PBEsol run on ordered In0.2Ga0.8P0.6As0.4 (R3m, rhombohedral), -1% biaxial strain in the (10-10) plane finished: atomic volume = 21.8 Å^3/atom
SevenNet-l3i5 (machine-learned potential) run on MnTa2Fe (P4/mmm, tetragonal) finished: G_VRH = 32.67 GPa, Young's modulus (Voigt–Reuss–Hill average) = 93.43 GPa, single-crystal elastic constant C11 = 276.6 GPa, single-crystal elastic constant C12 = 188.0 GPa, single-crystal elastic constant C13 = 194.8 GPa, single-crystal elastic constant C33 = 287.4 GPa
PBE run on CrZrO3 (Pnma) (remark: not the ground state) finished: net spin moment = 0.80 μ_B/atom
r2SCAN run on ordered Hf0.25Zr0.75N (C2/m, monoclinic) (remark: doubtful: it includes the strain energy of another functional's geometry) finished: ΔEf = -1.93 eV atom⁻¹
vdW-DF-cx run on GaAsP2Se6 (R3, rhombohedral) finished: atomic volume = 25.0 Å^3/atom
MACE-MPA-0 (machine-learned potential) run on BiMnO3 (P4mm, tetragonal) finished: atomic volume = 12.8 Å^3/atom
HSE06@PBE run on B2AsSb (P3m1, trigonal), -0.8% biaxial strain in the (0001) plane finished: calculated direct band gap = 1.861 eV
rSCAN run on VMoGe4 (Pmc2_1, orthorhombic) finished: atomic volume = 15.4 Å^3/atom
PBE run on PdAuAgBi (R-3m, rhombohedral), at 20 GPa finished: volumetric strain = -12.98 %
MACE-MPA-0 (machine-learned potential) run on SnSi3C2Ge2 (P3m1) finished: lowest Γ-point phonon frequency excluding acoustic modes (imaginary reported as negative) = 20.28 cm⁻¹
rSCAN run on Pb2HfSnO6 (P4/mmm, tetragonal) finished: calculated band-gap energy = 2.95 eV
PBE run on Pb2ZnSe2Te (Immm, orthorhombic) finished: atomic volume = 27.9 Å^3/atom
PET-OMat-S (machine-learned potential) run on LiAgCl2 (P3m1, trigonal) finished: ΔEf = -1.28 eV atom⁻¹
LDA run on In2BAl2N5 (R3m, rhombohedral) finished: average electron effective mass = 0.22 m0
RPBE run on C3Si (P-4m2, tetragonal), -2% biaxial strain in the (001) plane finished: atomic volume = 7.9 Å^3/atom
PBE+D3(BJ) run on Ba3Si (P6_3/mcm, hexagonal) finished: atomic volume = 53.2 Å^3/atom